Calculations on wurtzite Al₀.₆₇Sc₀.₃₃N doped with 4.17% In on the cation sites (zero pressure, one Al₃₀Sc₁₆In₂N₄₈ SQS) with DFT-LDA yield a static dielectric tensor component ε11 = ε22 at constant strain (3 ∥ c) of 9.93 and a static k value along c at fixed strain of 13.82.
With GGA-PBEsol, we obtain for Ruddlesden-Popper Ca2TiO4 ((001) film at +2% biaxial strain, space group P42/ncm, the ideal Ruddlesden-Popper cell's axes a ≤ b) (remark: not checked against measurements) a lattice parameter a of 3.890 Å, a b-axis length of 3.890 Å, a c of 11.449 Å, a formula-unit volume of 86.62 Å^3 and an average M–X–M angle between connected octahedra of 169.3 degrees.
With r²SCAN, we obtain for As on Si's site next to O on C's site in 4H-SiC (P63mc) (in its lowest form at each charge) (remark: not checked against measurements) a P_min (q = +2, EF at VBM), lowest principal value of the elastic dipole tensor Pij (P > 0 for expansion) of -5.7 eV, a middle of the three eigenvalues of the elastic dipole P, charge state q = +2, Fermi level pinned at the VBM, P > 0 for expansion of 3.7 eV and a largest elastic dipole eigenvalue at charge +2, Fermi energy at the valence-band maximum (positive if the lattice expands) of 17.4 eV.
With r2SCAN+rVV10, we obtain for a free-standing (011) film of 8 cation layers cut from non-polar orthorhombic (Pbcn) ZrO2 (indexed on a 5.0 × 5.6 × 5.2 Å cell, with 3 H2O taken up on each face per 38 Å² cell) (remark: not checked against measurements; the Pbcn crystal isn't quite a minimum; sensitive to the arrangement of H) an interlayer separation Δz between cation planes 7 and 8 (plane 1 on the higher-vacuum-level side) of 1.869 Å.
With PBE0-D3(BJ)//ωB97X-D3(BJ), we obtain for the oxidative addition Ir(CH₂CHCH₂)(CO)₃(g) + NH₃(g) → IrH(CH₂CHCH₂)(NH₂)(CO)₃(g) (remark: the same calculation in ωB97M-V missed its lab check on transition metals' reaction enthalpies) an enthalpy of reaction at 298 K of 100.5 kJ mol⁻¹.
With HSE, we obtain for Ru on In's site in In3AlAs4 (P-43m) (an ordered alloy) (remark: a lower state may be missing) a zero-phonon energy for hole capture at a centre of charge 0 of 0.59 eV, a dFC (hole capture, initial charge state 0) of 0.23 eV, a mean phonon energy Eph for capture of a hole by the 0 charge state of 23 meV, a Huang–Rhys factor (lower bound) for hole capture in the 0 charge state of 10.0, a classical barrier height Eb for nonradiative h⁺ capture at q = 0 of 0.14 eV and a PL peak position for radiative hole capture by the 0 charge state of 0.36 eV.
Calculations on SiClN(CH₃)₂* → SiN(CH₃)₂* + Cl* on Si-terminated TiSi(210) (b < c < a) with RPBE//rev-vdW-DF2 (remark: not checked against measurements) yield a ΔE_rxn (species adsorbed separately) of 0.06 eV.
With optB88-vdW//rev-vdW-DF2, we obtain for BF adsorbed on Mo(111) (remark: the same calculation in rev-vdW-DF2 missed its lab check) a ΔEf (vs. BH₃(g), HF(g), H₂(g)) of -2.45 eV.
With r2SCAN+rVV10 on r2SCAN geometries, we obtain for an added Mo atom in a-HfAl₂O₅ (charge +1, Fermi level at the gap centre, ⟨lowest-energy site⟩ averaged over the simulation cells) (remark: not checked against measurements; a learned potential made the glass; charge or spin leaves the guest in some cells; the glass settled further in some cells) an insertion energy relative to bulk Mo of 3.21 eV and an incorporation energy relative to an isolated Mo atom of -2.78 eV.
Calculations on the gas-phase reaction between MoOF₄ and SiCl₂ yielding the insertion product MoO(SiCl₂F)F₃ with CCSD(T)//ωB97X-D3(BJ) (remark: the same calculation in ωB97M-V missed its lab check on transition metals' reaction enthalpies) yield an enthalpy of reaction at 298 K of -186.5 kJ mol⁻¹.
Calculations on a free-standing (001) film of 4 cation layers cut from polar orthorhombic (Pca21) Hf0.5Zr0.5O2 (polar axis c, Hf and Zr in alternate planes, bare, faces named by its polarization as cut) with PBEsol on r2SCAN+rVV10 geometries (remark: not checked against measurements) yield an energy of the parent bulk crystal relative to the bulk monoclinic (P21/c) phase of 55.8 meV per cation.
Calculations on the reaction Ru(EtCp)(dmpd)* → Ru(CH3C(CH)CHC(CH2)CH3)(EtCp)* + H* on Ru(0001) precovered with 0.6 dmpd per nm² (1.59 nm² cell, dmpd: 2,4-dimethylpentadienyl) with r2SCAN+rVV10//rev-vdW-DF2 (remark: the same calculation in rev-vdW-DF2 missed its lab check on clean surfaces' barriers; it binds differently on the clean surface) yield a coverage-induced shift of the transition-state energy from its clean-surface value, both relative to the gas phase of 0.33 eV.
With PBEsol ΔSCF on HSE06 geometries, we obtain for a Ga atom (bonded to 3 O at 1.84 to 1.94 Å and 1 N at 1.86 Å; bonded to the added N; 0.2 Å into the amorphous HfO2 from the interface) at an O vacancy with 2 N in place of 2 O beside it (charge +2; 0.8 Å into the amorphous InGaZn4O7 from the interface) in a stack of amorphous HfO2 on amorphous InGaZn4O7 (remark: atoms' shifts narrowly missed their lab check; one small model of the interface; includes a wider rearrangement of the stack; atoms move off their sites; includes this model's interface dipole) a Ga 2p binding energy shift relative to the average inside the defect-free amorphous InGaZn₄O₇ of -0.10 eV, a Ga 2p binding energy shift due to initial-state effects, relative to the line averaged over the interior of the amorphous InGaZn₄O₇ before the defect is introduced of 0.20 eV and a final-state contribution to the Ga 2p core-level shift relative to the mean line inside defect-free amorphous InGaZn₄O₇ of -0.30 eV.
With r2SCAN+rVV10, we obtain for py adsorbed on a clean titanium (0001) surface (py = pyridine) (molecularly adsorbed at 0.84 per nm²) (remark: the slab's magnetism is unchecked; the slab's magnetism is probably much exaggerated; some Bader basins are ill defined) a net charge of the adsorbed species by Bader partitioning of -3.14 e.
Calculations on RuAl (Pm-3m) (in uniaxial strain normal to (111), lateral lattice held) with r²SCAN (remark: run without spin, though a magnetic state lies lower at the highest stress) yield a σ_true at 1.2% tensile strain of 4.56 GPa, a σ_true at 3% tensile strain of 10.5 GPa, a σ_true at 6% tensile strain of 18.4 GPa, a σ_true at 9% tensile strain of 24.1 GPa, a σ_true at 12% tensile strain of 28.2 GPa and a σ_true at 15% tensile strain of 30.9 GPa.
With HSE, we obtain for the Al_Si defect in α-quartz SiO₂ (charge 0, spin 1/2, about C1 symmetry, nucleus: Si with 4 O at 1.59 to 1.67 Å, 1.67 Å from the atom with the most spin) (remark: HSE06, which gave the structure, may spread the hole too far; the isotropic part lacks core polarization) a ²⁹Si isotropic hyperfine coupling constant of 30.1 MHz and a ²⁹Si dipolar hyperfine coupling T (A∥ = a_iso + 2T) of -0.81 MHz.
With a collision-limit estimate on CCSD(T)//PBE0-D3(BJ), we obtain for the gas-phase reaction BMe2Br → BMe2 + Br (remark: not checked against measurements) a log10 of the upper limit to the high-pressure-limit rate constant (s⁻¹) at 200 °C of -32.1, a log10 of the upper limit to the high-pressure-limit rate constant (s⁻¹) at 300 °C of -23.5 and a log10 of the upper limit to the high-pressure-limit rate constant (s⁻¹) at 400 °C of -17.5.
With r2SCAN+rVV10, we obtain for tetragonal (P42/nmc) HfO2 with La on 3.12% of the cation sites, Al on 3.12% of the cation sites and compensating vacancies on 1.56% of the O sites (stress-free, one quasi-random Hf30LaAlO63 cell) (remark: not checked against measurements; the tetragonal cell is distorted, and is tetragonal only on average) an orientationally averaged ε∞ of 4.72.
With r²SCAN, we obtain for an In atom (bonded to 6 O at 2.05 to 2.39 Å) in amorphous In-Ga-Zn oxide (In:Ga:Zn = 3:2:1) (defect-free, quenched sample 1) (remark: such values missed their lab check, which had only other elements; a learned potential made the glass) a nuclear quadrupole interaction constant C_Q(¹¹⁵In) of -220 MHz and a quadrupolar asymmetry of 0.39.
With LC-ωPBE-D3(BJ)/SMD//B3LYP-D4, we obtain for the aqueous reaction of the HF₂⁻ ion with SiF₃-OB(OH)₂ (a model cluster for borosilicate glass) that breaks the Si–O bond (microsolvated by 3 extra waters, 1 mol/L etchant, associative route) (remark: this method missed its lab check) a Gibbs free energy of association of the separated reactants into the reactant complex at 25 °C of 20.8 kJ mol⁻¹, a free energy of intermediate 1 (adduct) at 25 °C with respect to the separated reactants of -25.9 kJ mol⁻¹, a ΔG‡ of TS2 (Si–O bond making with H transfer, 25 °C) measured from the separated reactants of -2.9 kJ mol⁻¹, a Gibbs energy ΔG of the 2nd intermediate (addition complex) relative to the infinitely separated reactants at 25 °C of -21.4 kJ mol⁻¹, a G(TS3, 2 H transfers) − ΣG(isolated reactants) at 25 °C of -18.0 kJ mol⁻¹ and a free energy of adduct intermediate IM3 with respect to the isolated reactants at 25 °C of -20.3 kJ mol⁻¹.
Calculations on an O atom (bonded to 2 In and 2 Ga; 3.61 Å from the defect) at interstitial H (charge -1; as a hydroxyl; nearest metals Ga at 2.3 Å, In at 2.6 Å, Ga at 2.7 Å, In at 3.0 Å and Ga at 3.5 Å) in indium gallium oxide (amorphous, 2 In per 1 Ga) with HSE06 on r2SCAN geometries (remark: such values missed their lab check; a learned potential made the glass; it may ionize in a larger cell; metals trap two of the electrons, and in HSE06 such forms are almost never as stable as charge +1; includes a lasting rearrangement of the glass) yield an oxygen-17 quadrupolar coupling C_Q of -3.75 MHz.
Calculations on the isolated neutral Si–Bi diatomic system (lowest potential curve found, separated-atom asymptote set to zero) with scalar-relativistic LDA (remark: not checked against measurements) yield an energy relative to the separated atoms at R = 0.25 Å of 10780.2 eV, an energy relative to the separated atoms at R = 0.3 Å of 6935.1 eV, an energy relative to the separated atoms at R = 0.35 Å of 4692.2 eV, an energy relative to the separated atoms at R = 0.4 Å of 3281.7 eV, an energy relative to the separated atoms at R = 0.45 Å of 2346.0 eV and an energy relative to the separated atoms at R = 0.5 Å of 1713.0 eV.
Calculations on the reaction CH2NH* → CH2* + NH* on Si-terminated Mo3Si(110) with harmonic transition-state theory on optB88-vdW//rev-vdW-DF2 (remark: the same calculation in rev-vdW-DF2 missed its lab check on barriers) yield a log10 of the forward rate constant in s⁻¹ at 200 °C of 0.0, a log10 of the forward rate constant in s⁻¹ at 300 °C of 2.4, a log10 of the forward rate constant in s⁻¹ at 400 °C of 4.1, a log10 kb (s⁻¹ per site, unit coverages) at 300 °C of -0.7 and a log10 of the probability of reaction per surface impingement from the gas at 300 °C of -1.6.
Calculations on the TMGa precursor adsorbed on a bare (111)-oriented Cu₂O substrate (molecularly adsorbed at 0.81 per nm²) with rev-vdW-DF2//r2SCAN+rVV10 (remark: not checked against measurements; partly dissociated, with a bond stretched by over 18%; at best metastable, as a reacted form is lower in r2SCAN+rVV10) yield an energy of adsorption, negative when adsorption is favorable of -1.47 eV.